Computed values

Pt6GaBi in No. 123 by r²SCAN+rVV10 (remark: doubtful: it includes the strain energy of another functional's geometry) => formation energy -0.25 eV/atom
InGa3Te2Se2 in No. 156 by PBE+D3(BJ) => formation energy -0.37 eV/atom